First-principles data

r2SCAN predicts that FeTc3Th2 (C2/m, #12) has a formation energy of -0.08 eV/atom.
r2SCAN gives MgFe3AlZrO9 (P3c1) a bulk modulus of 183 GPa.
r2SCAN gives Mn2O5V (C2/c, #15) a bulk modulus of 117 GPa.
r2SCAN gives the CoGd (10-10) surface (P63/mmc, #194) a work function of 2.38 eV.
r2SCAN predicts that AuGeV2 (P1, #1) has a formation energy of -0.26 eV/atom.
r2SCAN predicts that AlBiGaLiMgPb (P4/mmm, #123) has a net magnetic moment of 0.00 μB/atom.
r²SCAN+rVV10 predicts that the (001) surface of CaPb2SnPo2Te2 (Pmmm) has a surface energy of 0.37 J/m2.
r2SCAN predicts that CsPt2In (C2/c) has a volume of 25.8 Å³/atom.
r2SCAN gives Ti2Pt3Ag (Pmm2) a formation energy of -0.82 eV/atom.
r²SCAN+DMFT at 600 K with a fixed double counting, paramagnetic predicts that Co3S4 (Fd-3m) (double counting: fixed, bands: r2scan, kelvin: 600) has a paramagnet's gap by DMFT of 0.0 eV, a paramagnet's largest lasting local moment along one axis by DMFT of 1.26 μB and a largest instantaneous local moment along one axis by DMFT of 1.78 μB.
r2SCAN predicts that LaO2Zr (C2/m, #12) (remark: the magnetic order is undecided) has a largest atomic moment of 0.07 μB, a magnetisation of 0.02 T and a size of the spin polarisation at Fermi level of 19 %.
PBEsol predicts that Fe4MnN5 (I-4m2, #119) has a density of 6.33 g/cm³, an energy above competing phases of 3 meV/atom and a states at Fermi level of 0.75 per eV per atom.
r²SCAN+rVV10 predicts that HfO5W (Pnma, #62) has a volume of 12.8 Å³/atom.
r²SCAN+rVV10 gives Al2S5Zr (I41/amd, #141) a formation energy of -1.43 eV/atom.
the RPA on the spins' coupling (on r²SCAN+U's orbitals) predicts that Cl6FeW (Pmma, #51) has a lead of parallel spins by the RPA of -257 meV per magnetic atom.
r2SCAN gives K3MoN3 (Cmcm, #63) a net magnetic moment of 0.00 μB/atom.
r²SCAN+rVV10 predicts that the BiCdLi (112) surface (Pnma, #62) has a surface energy of 0.47 J/m2.
r²SCAN+rVV10 predicts that HoOBr (R-3m) has a density of 7.12 g/cm³ and an energy above competing phases of 18 meV/atom.
r²SCAN+rVV10 gives Co3NbP2 (Pmmn, #59) a formation energy of -0.71 eV/atom.
revTPSS predicts that CoFe2NbScSi (Cmc21, #36) has a formation energy of -0.49 eV/atom.
r2SCAN gives B4CoTa3 (P-6m2, #187) a calculated band gap of 0.00 eV.
r²SCAN+U predicts that O4V2Zr (Fd-3m, #227) has a largest atomic moment of 2.20 μB, a magnetisation of 0.00 T and a lead of parallel spins over the best other order of -155.7 meV per magnetic atom.
r2SCAN gives LaTiRuO6 (P312) a net magnetic moment of 0.00 μB/atom.
r2SCAN gives CoZn (P4/mmm, #123) a density of 8.56 g/cm³, an energy above competing phases of 71 meV/atom, a cohesive energy of 3.09 eV/atom and a states at Fermi level of 0.59 per eV per atom.